DFT results

formula  case  theory  remark  result
amorphous SiO2 with 4.1 OH per 100 Å² of surface  reaction [C2H3O2]* + TiCl4 → Cl* + [C2H3O2]TiCl3 at a full inhibitor layer of acetic acid (bound by AcOH + OH* → C2H3O2* + H2O; 3.4 per nm²), surface cell area 1.45 nm², p = 10 Pa  transition-state theory on HSE06-D3(BJ)//r²SCAN+rVV10  not checked against measurements; an unconfirmed saddle; one patch of a glass that a learned potential made; the separated products may be too high; the slab has a lower form; with estimated vibrations  lg(r_net / s⁻¹) per site, competing pathways excluded, T = 150 °C -7.5; lg(r_net / s⁻¹) per site, competing pathways excluded, T = 250 °C -6.2; lg(r_net / s⁻¹) per site, competing pathways excluded, T = 350 °C -5.2
two-layer vdW heterostructure stacked AbA CbC with MoSe2 beneath MoSSe (Se-Mo-S from the bottom)  site order bottom to top, uppercase = anion, coherently strained layers  rev-vdW-DF2 with spin-orbit coupling  not checked against measurements  E_VBM(Γ) − E_vac (top side) -6.077 eV; wavefunction weight on layer 1 from the bottom at the valence band edge Ev 22 %; wavefunction weight on layer 2 from the bottom at the valence band edge Ev 78 %; vacuum-aligned CBM at fractional position 0.55 along Γ→K (top-side vacuum reference) -4.841 eV; layer-projected weight of the conduction band minimum (CBM) on layer 1 from the bottom 67 %; layer-projected weight of the conduction band minimum (CBM) on layer 2 from the bottom 33 %